Calculated properties

cubic Sc₂O₃ (space group Ia3̄), Si_O
functional: r²SCAN
distance from the Si atom to its nearest neighbour, O (charge 0): 1.78 Å
displacement of the Si atom from the lattice site (charge 0): 1.15 Å
distance from the Si atom to its nearest neighbour, O (charge -1): 1.87 Å
displacement of the Si atom from the lattice site (charge -1): 1.07 Å
distance from the Si atom to its nearest neighbour, Sc (charge -2): 2.35 Å
displacement of the Si atom from the lattice site (charge -2): 0.76 Å

rhombohedral LaAlO3 (space group R-3c), Si on La's site
functional: DD-RSH-CAM
distance from the Si atom to its nearest neighbour, O (charge +1): 1.69 Å
displacement of the Si atom from the lattice site (charge +1): 1.29 Å
distance from the Si atom to its nearest neighbour, O (charge -1): 1.80 Å
displacement of the Si atom from the lattice site (charge -1): 0.81 Å

MgAl2O4 spinel (space group Fd-3m), Si on Mg's site
functional: HSE06
distance from the Si atom to its nearest neighbour, O (charge +2): 1.67 Å
displacement of the Si atom from the lattice site (charge +2): 0.01 Å
distance from the Si atom to its nearest neighbour, O (charge 0): 1.76 Å
displacement of the Si atom from the lattice site (charge 0): 0.92 Å

zinc oxide ZnO, Si_O
functional: r²SCAN
distance from the Si atom to its nearest neighbour, O (charge +6): 1.63 Å
displacement of the Si atom from the lattice site (charge +6): 2.68 Å
displacement of the Si atom from the lattice site (charge +4): 2.76 Å
displacement of the Si atom from the lattice site (charge +2): 2.97 Å